Computed values

When XeF2 adsorbed on Ru(0001), with a full layer of H in fcc hollows (coverage 0.99 per nm², reacted: split into Xe (unbound), F (on Ru) and HF (with H from the surface, unbound), 2 Xe-F bonds opened) is calculated with vdW-DF2 (remark: not checked against measurements; other products may be lower), the reactive adsorption energy from the gas (negative if exothermic) is -4.15 eV. When WOCl4 adsorbed on clean (100) surface of TiN (cell footprint 1.16 nm²) is calculated with RPBE//r2SCAN+rVV10 (remark: not checked against measurements), the molecular adsorption energy (negative if bound) is -2.58 eV. We ran PBEsol on rock salt Al0.75Sc0.25N with Si on 6.25% of the cation sites and compensating vacancies on 2.08% of the cation sites (stress-free, one quasi-random Al32Sc12Si3N48 cell) (remark: the same calculation in r2SCAN+rVV10 missed its lab check) and found that its energy relative to the wurtzite phase is 95.3 meV per formula unit. When the elementary step Al(CH3)2Cl2(ads) + Cu(ads) → Al(CH3)Cl2(ads) + Cu(CH3)(ads) on θ-CuAl2(001) with Al termination is calculated with RPBE//rev-vdW-DF2 (remark: this method puts whole depositions too far uphill; the surface itself rearranges), the reaction energy (each species adsorbed separately) is -0.34 eV. When the gas-phase reaction Al(CH3CH(CH2)CH3)2F → Al(CH3CH(CH2)CH3)(CH3CHCH2)F + CH3 is calculated with CCSD(T)//PBE0-D3(BJ) (remark: not checked against measurements), the reaction enthalpy at 298 K is 327.9 kJ/mol. We ran PBE0-D3(BJ) on gaseous cyclo[C(CH3)(SiI3)CHCHCHCH] and found that its shortest C-H distance is 1.080 Å, its longest C-H distance is 1.09 Å, its shortest C-C distance is 1.350 Å, its longest C-C distance is 1.52 Å, its Si-C distance is 1.92 Å and its shortest Si-I distance is 2.430 Å. When the gas-phase reaction AlMe(NMe2)2 → Al(NMe2)2 + Me is calculated with a collision-limit estimate on ωB97M(2)//PBE0-D3(BJ) (remark: not checked against measurements), the log10 of an upper bound on the high-pressure rate constant in s⁻¹ (200 °C) is -21.4, the log10 of an upper bound on the high-pressure rate constant in s⁻¹ (300 °C) is -14.5 and the log10 of an upper bound on the high-pressure rate constant in s⁻¹ (400 °C) is -9.7. When the reaction C4H10O3P* → C4H10O2P* + O* at a full inhibitor layer of butylphosphonic acid (bound by BuPO3H2 → PC4H10O3* + ½ H2; 5.4 per nm²) on bare (111) face of copper (cell footprint 1.48 nm²) is calculated with transition-state theory on r2SCAN+rVV10 (remark: this method missed its lab check on layers' densities and losses; other bonds change too; the products may lie far above their lowest places), the log10 of the reverse rate constant in s⁻¹ (250 °C) is 10.6. We ran B2GP-PLYP-D3(BJ)//ωB97X-D3(BJ) on gaseous CH2NMe2 (name: dimethylaminomethyl radical) (remark: not checked against measurements; the ion is at best metastable) and found that its anion vertical detachment energy is 0.16 eV. We ran r2SCAN on a Li atom occupying a Ga lattice site (Li_Ga) in wurtzite gallium mononitride (P63mc) (charge 0, Cs but nearly C3v symmetry, local vibrational mode: the highest of 5, mainly a stretch of N-Li, in a phonon gap) and found that its share of the mode's kinetic energy (on an N 1.99 Å from the defect's Li) is 0.54, its share of the mode's kinetic energy (on an N 1.95 Å from the defect's Li) is 0.14 and its share of the mode's kinetic energy (on the defect's Li) is 0.13. When the band of the antisymmetric C-H stretch of CH3 bonded to O (the lower in wavenumber of 2 such; 2 modes per cell) at the reacting site after the step Si-H* + Si(nPr)(OMe)3 → Si-Si(nPr)(OMe)2* + MeOH on Si(100)-(2×1) with the dangling bond of each dimer atom saturated by H (cell covering 1.2 square nanometres) is calculated with rev-vdW-DF2 (remark: the product may have lower forms), the harmonic wavenumber (intensity-weighted mean) is 2958 cm-1. When interstitial Al in Ru2Al3 (I4/mmm) is calculated with r2SCAN + transition-state theory with r2SCAN vibrations (remark: this method missed its lab check on diffusion in compounds; the barrier is too low for transition-state theory; uses lower magnetic states in which it wasn't relaxed), the log10 of the defect's own diffusion coefficient in cm²/s at 300 °C (in the basal plane) is -3.5.